Computed values

perovskite (BaZrO3)_8 containing 1 substitutional Cd at Ba positions, zero-stress equilibrium, Pm structure, pseudocubic a ≤ b ≤ c by DFT (PBEsol) (remark: not checked against measurements; includes local shifts around the defects) => mean Zr polar displacement along the a axis 0.000 Å, average b-axis polar displacement of zirconium atoms 0.022 Å, average polar displacement of Zr along c 0.046 Å